Computed values

Co-Cu-Al compound Co2CuAl3 in P4/mmm, (101)-oriented surface, 10.8 Å thick film by HSE06 hybrid DFT (remark: doubtful: the cells may be in different spin or electronic states, so their differences needn't come from the stated change) => work function φ 3.87 eV